Simulation summary

DFT (r2SCAN) predicts that the Cd_In defect in In2 P1 Pt8 (space group Cmmm, no. 65) (1 in every 6 substituted) has an energy of substitution of 0.8 eV.

hybrid DFT (HSE06) gives the Zn_Y[0] defect in Ni2 Y1 Zn3 (space group P6/mmm, no. 191) (36-atom simulation cell, with respect to the elemental phases) (remark: doubtful: it includes the strain energy of another functional's geometry) a formation enthalpy of 2.5 eV.

MACE-MPA-0 (machine-learned potential) predicts that the W_Cr defect in Cr4 Mo1 Pt1 (space group F-43m, no. 216) (1 in every 16 substituted) has an energy of substitution of 0.7 eV.

DFT (r2SCAN) predicts that H9 Li1 Mg2 Ni3 (space group P-3m1, no. 164) has a crystal density of 3.782 g cm⁻³, a mean nearest-neighbour (NN) spacing of 1.763 angstrom, a cell parameter a of 4.631 angstrom, a c of 5.690 angstrom, an average bond length from Li to its 12 closest atoms of 2.316 angstrom and an average bond length from Mg to its 12 closest atoms of 2.320 angstrom.

DFT (r2SCAN) predicts that Ag1 Ga1 Pd1 Pt1 (space group P4mm, no. 99) has a density of states within about 0.4 eV of the Fermi energy of 0.253 states/eV per atom.

DFT (PBEsol) gives the Na_Ca defect in Ca1 Nb1 O3 (space group R3c, no. 161) (1 in every 6 substituted) a density of states within about 0.4 eV of the Fermi energy of 0.281 states/eV per atom.

DFT (r2SCAN) predicts that Au2 Ca1 Ge1 Si1 (space group Fmm2, no. 42) (remark: doubtful: it includes the strain energy of another functional's geometry) has a ΔE_mix vs. I4/mmm CaAu2Ge2 and I4/mmm CaAu2Si2 of -2.081 meV/atom.

hybrid DFT (HSE06) gives GaB2P2Sb (space group P3m1) a calculated band gap of 0.9 eV.

hybrid DFT (HSE06) predicts that the (110) surface of W2Pt3Pd (space group Pmm2) (6.8 Å film) has a density of states within about 0.2 eV of the Fermi energy of 0.503 states/eV per atom.

DFT (r2SCAN) predicts that Cd1 Ce1 Pd1 (space group P-62m, no. 189) has a net magnetization of 0.3 Bohr magnetons per atom.

DFT (PBEsol) predicts that the Pd_Rh defect in Ag1 F4 Rh1 (space group P21/c, no. 14) (1 in every 4 substituted) has a calculated energy separation between the highest filled and lowest empty states of 0.034 eV.

mBEEF predicts that Au substituting for Ag (next to 8 Ag and 4 Al) in Ag3Al (space group C2/c) (1 in 24) has a density of states within about 0.4 eV of the Fermi energy of 0.274 states/eV per atom.

DFT (PBEsol) gives a (1 1 0) slab of Cs3 H6 Ir1 (space group Fm-3m, no. 225) (9.5 Å thin film) an E_vac − E_VBM of 3.4 eV.

optB88-vdW gives the Sn_i[0] defect in Ge13 Sn1 (space group P1, no. 1) (supercell of 28 atoms, under tin-rich conditions) (remark: doubtful: it includes the strain energy of another functional's geometry) a formation enthalpy of 4.4 eV.

r2SCAN+SOC gives a (0001) slab of Ba3 Ca1 Sr3 (space group P63/m, no. 176) (13.7 Å thin film) a density of states within about 0.2 eV of the Fermi energy of 1.554 states/eV per atom.

WC gives the As_Te defect (site 3 of 4) in Mo3 S4 Te4 V1 (space group Pm, no. 6) (1 in every 8 substituted) a density of states within about 0.4 eV of the Fermi energy of 0.555 states/eV per atom.